First-principles data

GAM predicts that Bi6SeS5Te3 (space group Cm) (remark: doubtful: it includes the strain energy of another functional's geometry) has an excess enthalpy over a mechanical mixture of R-3m Bi2Se2Te and R-3m Bi2S2Te of 0.128 meV/atom.